r²SCAN+rVV10 predicts that Ti2VTeSe4 in P-1 has a calculated smallest direct band-gap energy Eg,dir of 0.13 eV. hybrid DFT (HSE06) predicts that orthorhombic K3P11 in Pbcn has a calculated smallest direct band-gap energy Eg,dir of 2.64 eV. r²SCAN+rVV10 predicts that triclinic ZrWO5 in P-1 has a calculated smallest direct band-gap energy Eg,dir of 2.58 eV. r²SCAN+U predicts that SrRuO5 in P6422 has a calculated smallest direct band-gap energy Eg,dir of 1.59 eV.